First-principles data

We ran DFT (PBEsol) on Co₅Pd₄Ni (space group P3m1) and found that its average DOS within approximately ±0.4 eV of the Fermi level is 1.052 states/eV per atom, its spin polarization P close to the Fermi level is -64.46 % and its maximum local spin moment is 1.982 μ_B. When Sb_Ga in wurtzite gallium arsenide (space group P6₃mc) (site fraction 1/18) is calculated with DFT (r2SCAN) (remark: doubtful), the substitutional energy is 2.59 eV. When the (010) facet of Ga₅AlP₄As₂ (space group Cm) (17.5 Å thick film) is calculated with hybrid DFT (HSE06), the calculated energy band gap is 1.66 eV. We ran MACE-MPA-0 (machine-learned potential) on Ge_Cu× (5-fold site) in CaCu₂GaGe (space group Imm2) (25-atom simulation cell, with respect to the elemental phases) and found that its E_form is -0.26 eV.